1. Zr2Al3C4 (P63/mmc): r2SCAN minimum directional plasma frequency 0.67 eV, plasma frequency maximized over polarization directions 4.62 eV, plasma energy along the a direction 4.62 eV, ω_p (E ∥ b) 4.62 eV, ω_p (E ∥ c) 0.67 eV, RMS Fermi velocity v_F,rms 7.96 10⁵ m/s
2. ZrSnTe (P4/nmm): r2SCAN particle elongation (Gibbs–Wulff construction) 1, flatness of the equilibrium crystal shape 1.964, area fraction of the dominant facet family in the Wulff shape 44 %, Wulff-averaged surface energy 0.58 J/m^2, energy of formation for a particle 5 nanometres in size -0.655 eV atom⁻¹, Wulff shape sphericity Ψ 0.84
3. TiRh18Zn10B8 (P4/mbm): r2SCAN net magnetization 0.00 μB per atom
4. spinel Lu₂MnS₄: HSE06 theoretical electronic band gap 2.65 eV
5. potassium tungsten nitride KWN₂ (I4̄2d, No. 122): r2SCAN bulk modulus 55 GPa
6. CdAl3Sb3Te (R3m): r2SCAN+rVV10 net magnetization 0.00 μB per atom
7. yttrium copper selenide YCuSe₂ (P2₁/c, No. 14): r2SCAN bulk modulus 72 GPa
8. Zn2Ta2O7 (C2/m), (010) surface: r2SCAN (remark: perhaps lowered by a distortion) specific surface energy 0.75 J/m^2
9. calcium chromate (CaCrO₄) (I4₁/amd, No. 141): HSE06 ε_s 8.5
10. Cu₂PSe₃ (Pnnm, No. 58): r2SCAN+rVV10 E_form -0.17 eV atom⁻¹
11. 1T-NiTe2 (P-3m1), (0001) surface, sites: 1: RPA, on RPBE's structures adsorption energy ΔE_ads of H at the random-phase approximation (RPA) level 0.63 eV, adsorption energy ΔE_ads of N at the random-phase approximation (RPA) level 2.72 eV, adsorption energy difference (H minus N) in the random phase approximation -2.09 eV
12. iron oxide Fe₄O₅ (Cmcm, No. 63): r2SCAN+U net magnetization 0.00 μB per atom
13. Ba2CoTeO6 (C2/m): r2SCAN+U bulk modulus 119 GPa
14. silver cadmium tin sulfide Ag₂CdSnS₄ (Pm, No. 6): HSE06 theoretical electronic band gap 0.42 eV
15. In₂TeS₄ (I4/m, No. 87): r2SCAN+rVV10 single-particle level of the hole polaron measured from the VBM 0.78 eV, self-trapping energy of the hole polaron 0.24 eV
16. strontium niobium oxide Sr₂NbO₄ (I4/mmm, No. 139): r2SCAN+rVV10 bulk modulus 145 GPa
17. intermetallic Hf₂Au (I4/mmm, No. 139): r2SCAN shear modulus 66 GPa, Young's modulus E 171 GPa
18. lanthanum phosphide LaP₇ (P2₁/c, No. 14): the study of doping limits (r2SCAN, against HSE06's band edges) p-type Fermi-level pinning energy above the valence-band maximum -0.15 eV, n-type Fermi-level limit below E_C -0.49 eV
19. BaCu2S2 (I4/mmm): HSE06 theoretical electronic band gap 1.45 eV; vs expt.: BaCu2S2 (phase not stated): band gap 2.3 eV
20. half-Heusler NbCoSb (F4̄3m, No. 216): r2SCAN net magnetization 0.33 μB per atom
21. Zr3Mo8SiO32 (C2): r2SCANh theoretical electronic band gap 3.80 eV
22. lithium silver niobium oxide Li₃AgNb₈O₂₂ (P1, No. 1): r2SCANh V/N 12.1 A^3/atom
23. calcium vanadium nitride Ca₇V₃N₉ (P2₁/m, No. 11), point defect Ti_V: the study of a defect in HSE06 (with r2SCAN's lattice and size correction) defect acceptor ionization energy E_A − E_V calculated with HSE06 0.54 eV, HSE06 energy separation between the deepest defect level and the nearest band edge 0.54 eV
24. palladium zirconium oxide PdZr₁₅O₃₂ (P1, No. 1), (210) surface plane: r2SCAN specific surface energy 1.25 J/m^2
25. tetragonal double perovskite Sr₂CdWO₆: HSE06 theoretical minimum direct energy gap 4.64 eV, theoretical E_g^SOC 4.57 eV
26. silver beryllium telluride Ag₃BeTe₄ (I4̄2m, No. 121), elements: metals: r2SCAN lowest E_f (antisite pair) 0.22 eV
27. HfZr₃BN₃ (Pm3̄m, No. 221): r2SCAN+rVV10 shear modulus 166 GPa, Young's modulus E 405 GPa
28. CdI2-type titanium ditelluride: optB88-vdW E_form -0.72 eV atom⁻¹; vs expt.: formation enthalpy -50.9 kcal/mol
29. intermetallic CaPd₂Cu₃ (202̄1) (P6/mmm, No. 191): r2SCAN specific surface energy 1.39 J/m^2
30. Hf2ZrAlN (Cmcm): r2SCAN V/N 16.9 A^3/atom
31. zinc beryllium sulfide Zn₃BeS₄ (I4̄2m, No. 121): HSE06 theoretical electronic band gap 4.06 eV
32. intermetallic Ca₅Zn₃ (I4/mcm, No. 140): r2SCAN V/N 29.4 A^3/atom